DFT results

| Crystal | Method | Ir-I distance (new bond in the first product) [Å] | Ir-I Mayer bond order (new bond in the first product) | Hirshfeld charge on the Ir in the first product [e] | H-Cl distance (new bond in the second product) [Å] | H-Cl Mayer bond order (new bond in the second product) |
|---|---|---|---|---|---|---|
| reaction of IrCl(CO)3 with HI to form IrI(CO)3 and HCl in the gas phase | ωB97X-D3(BJ) | 2.62 | 0.75 | -0.04 | 1.28 | 0.99 |